DFT results

r2SCAN+rVV10 gives Rb2AgAmBr6 (rubidium silver americium bromide) (space group C2/m, monoclinic) a magnetic moment on the americium atom of 5.87 μ_B. r2SCAN predicts that Nb5Co4P4 (niobium cobalt phosphide) (space group I4/m, tetragonal) has a magnetic moment on the cobalt atom of 1.22 μ_B. r2SCAN gives Rb3(O2)F2 (space group Immm, orthorhombic) a magnetic moment on the oxygen atom of 0.32 μ_B. r2SCAN+rVV10 gives C8H20Cl2CoN4O4 (space group P-1, triclinic) a magnetic moment on the cobalt atom of 2.55 μ_B and a magnetic moment on the chlorine atom of 0.04 μ_B. r2SCAN predicts that Y5NiIn2 (space group Pbam) has a magnetic moment on the nickel atom of -0.11 μ_B. r2SCAN predicts that NiPd5Al2 intermetallic (space group Pbam, orthorhombic) has a magnetic moment on the nickel atom of 0.92 μ_B. r2SCAN gives C15 PuCo2 a magnetic moment on the plutonium atom of 5.07 μ_B and a magnetic moment on the cobalt atom of -1.52 μ_B. r2SCAN+U+rVV10 predicts that KBaCrCl6 (potassium barium chromium chloride) (space group P-31c, trigonal) has a magnetic moment on the chromium atom of 2.75 μ_B. r2SCAN+rVV10 predicts that Rb2BaNpSe4 (rubidium barium neptunium selenide) (space group P2/m, monoclinic) has a magnetic moment on the neptunium atom of 3.08 μ_B. r2SCAN gives ScNbFe4 intermetallic (space group F-43m, cubic) a magnetic moment on the scandium atom of -0.49 μ_B, a magnetic moment on the niobium atom of -1.07 μ_B and a magnetic moment on the iron atom of 2.48 μ_B. r2SCAN+U gives brannerite-type manganese(II) metavanadate (space group C2/m, monoclinic) a magnetic moment on the manganese atom of 4.10 μ_B and a magnetic moment on the vanadium atom of 0.14 μ_B. r2SCAN gives SrCa2SbO6 (space group R-3) a magnetic moment on the oxygen atom of 0.16 μ_B. r2SCAN predicts that Mn2IrPt5 intermetallic (space group Pbam, orthorhombic) has a magnetic moment on the manganese atom of 3.99 μ_B. r2SCAN predicts that K3Ba2NpO6 (space group C2/m) has a magnetic moment on the neptunium atom of 1.85 μ_B. r2SCAN gives NbNiRuZn intermetallic (space group F-43m, cubic) a magnetic moment on the niobium atom of 0.10 μ_B, a magnetic moment on the nickel atom of 0.45 μ_B and a magnetic moment on the ruthenium atom of 0.15 μ_B. r2SCAN+rVV10 predicts that Ag2MnV2Te6 (silver manganese vanadium telluride) (space group C2/m, monoclinic) has a magnetic moment on the manganese atom of 3.86 μ_B and a magnetic moment on the vanadium atom of 2.09 μ_B. r2SCAN gives FeNi4Pt4 intermetallic (space group I4/mmm, tetragonal) a magnetic moment on the iron atom of 3.34 μ_B, a magnetic moment on the nickel atom of 0.94 μ_B and a magnetic moment on the platinum atom of 0.36 μ_B. r2SCAN gives Rh2PtGe (rhodium platinum germanide) (space group Cmcm, orthorhombic) a magnetic moment on the rhodium atom of 0.35 μ_B and a magnetic moment on the platinum atom of 0.19 μ_B. r2SCAN gives Cr2CoB2 (space group Cmmm) a magnetic moment on the chromium atom of 1.37 μ_B, a magnetic moment on the cobalt atom of 1.80 μ_B and a magnetic moment on the boron atom of -0.09 μ_B. r2SCAN predicts that Ta4Nb3Fe intermetallic (space group P4/mmm, tetragonal) has a magnetic moment on the iron atom of 1.89 μ_B. r2SCAN+U gives Cs4CaPu3O12 (cesium calcium plutonium oxide) (space group R-3, rhombohedral) a magnetic moment on the plutonium atom of 1.97 μ_B. r2SCAN gives RbNpWO6 (space group Imma) a magnetic moment on the neptunium atom of 1.77 μ_B and a magnetic moment on the tungsten atom of 0.03 μ_B. r2SCAN+rVV10 gives BaAg2PuCl8 (barium silver plutonium chloride) (space group P-1, triclinic) a magnetic moment on the plutonium atom of 3.93 μ_B. r2SCAN gives CoMn2S4 (cobalt manganese sulfide) (space group C2/m, monoclinic) a magnetic moment on the cobalt atom of -2.18 μ_B and a magnetic moment on the manganese atom of 3.63 μ_B.